sodium gold bromide (Na3Au2Br) (space group P4/mmm) | DFT-r2SCAN | density: 6.701 g/cc | mean nearest-neighbor separation: 3.037 Å | unit-cell parameter a: 3.557 Å | unit-cell parameter c: 10.63 Å | average of the 8 shortest interatomic distances from the Na site: 3.078 Å
Al2BiSbO8 (space group Cmmm) | MN12-SX | calculated bandgap energy: 2.77 eV
ordered Ga0.2Al0.8P (space group I-4), under biaxial strain of -1.6% in the (001) plane | DFT-r2SCAN | mean atomic volume: 20.1 Å^3/atom
cadmium gallium selenide (CdGa2Se4) (space group P-42m) | DFT-PBEsol | calculated bandgap energy: 1.01 eV [observed: CdGa2Se4 (defect chalcopyrite, I-4): band gap 2.43 eV (298 K)]